At the rev-vdW-DF2 level, CH3 on Mo(110) with 8.9 preadsorbed Cl atoms per nm² (A = 1.12 nm²) (remark: the layer rearranges into a higher form than its reference, and a lower one may exist) shows a q_Bader(ads) of -0.41 e, an adsorbate-induced work function change of -0.09 eV and an upper end of the adsorbate's harmonic vibrational spectrum of 3012 cm⁻¹.

According to r2SCAN+rVV10, NH2 adsorbed on fluorinated wurtzite ZnO(0001), with 5.6 bridging F per nm² (coverage 0.92 per nm², intact) (remark: the gap nearly closes, so it's sensitive to the cell and method; the slab has an unscreened polarization field) has a total Bader charge summed over the adsorbate atoms, net of nuclear charge of -0.40 e, an adsorbate-induced shift of the vacuum level of -0.21 eV and a size of the Hirshfeld-partitioned spin moment on the adsorbed species of 0.18 μB.

At the rev-vdW-DF2 level, SiH3SiH2SiH2 adsorbed on the Ni/Si-terminated (111) surface of NiSi at an acetylacetonate precoverage of 1.9 nm⁻² (1.54 nm² cell, acac: acetylacetonate) shows a q_Bader(ads) of -0.11 e, an adsorbate-induced work function change of 0.03 eV and an upper end of the adsorbate's harmonic vibrational spectrum of 2173 cm⁻¹.

According to rev-vdW-DF2, CH3OH on CO-precovered Ir(111) (3.9 CO/nm²) (A = 1.03 nm²) has a q_Bader(ads) of 0.10 e, an adsorbate-induced work function change of -0.61 eV and an upper end of the adsorbate's harmonic vibrational spectrum of 3546 cm⁻¹.

According to r2SCAN+rVV10, acetic acid adsorbed on Ge(110), with one H on each top Ge atom (coverage 0.74 per nm², intact) has a total Bader charge summed over the adsorbate atoms, net of nuclear charge of -0.03 e and an adsorbate-induced shift of the vacuum level of -0.15 eV.

According to rev-vdW-DF2, CH2C(CH)N adsorbed on Co/Si-terminated CoSi2(110) has a q_Bader(ads) of -2.45 e, a ΔΦ (after minus before adsorption) at one adsorbate per 1.21 nm² of -0.42 eV and an upper end of the adsorbate's harmonic vibrational spectrum of 2986 cm⁻¹.

According to rev-vdW-DF2, SiN(CH2CH(CH3)(O))(CH3)2 adsorbed on Ni(111) has a q_Bader(ads) of 0.34 e, a ΔΦ (after minus before adsorption) at one adsorbate per 0.85 nm² of -2.62 eV and an upper end of the adsorbate's harmonic vibrational spectrum of 3037 cm⁻¹.

According to r2SCAN+rVV10, SiH3(NMe2) adsorbed on β-Si3N4(0001) with 6.0 Cl and 6.0 NH per nm² (adsorbed without dissociation, 0.67/nm²) has a total Bader charge summed over the adsorbate atoms, net of nuclear charge of 0.01 e and an adsorbate-induced shift of the vacuum level of -0.08 eV.

According to rev-vdW-DF2, atomic Cl adsorbed on Al-terminated θ-CuAl2(001) precovered with 6.2 C2H5 per nm² (A = 1.46 nm²) (remark: the surface itself rearranges; the layer has a lower arrangement that the search missed) has a q_Bader(ads) of -0.87 e, an adsorbate-induced work function change of -0.01 eV and an upper end of the adsorbate's harmonic vibrational spectrum of 272 cm⁻¹.

At the rev-vdW-DF2 level, atomic Cl adsorbed on Si-terminated MnP-type RhSi(011) (axes b < a < c) precovered with 20.2 Rh per nm² (A = 1.58 nm²) shows a q_Bader(ads) of -0.40 e, an adsorbate-induced work function change of 0.00 eV and an upper end of the adsorbate's harmonic vibrational spectrum of 224 cm⁻¹.

According to rev-vdW-DF2, atomic Br adsorbed on Si-terminated Mo3Si(110) precovered with 17.7 Si per nm² (1.35 nm² cell) (remark: the search may have missed a lower arrangement of the layer) has a q_Bader(ads) of -0.63 e, an adsorbate-induced work function change of 0.31 eV and an upper end of the adsorbate's harmonic vibrational spectrum of 185 cm⁻¹.

At the rev-vdW-DF2 level, adsorbed COOH on Al/Ru-terminated RuAl(110) shows a q_Bader(ads) of -0.45 e, a ΔΦ (after minus before adsorption) at one adsorbate per 1.01 nm² of 0.22 eV and an upper end of the adsorbate's harmonic vibrational spectrum of 3550 cm⁻¹.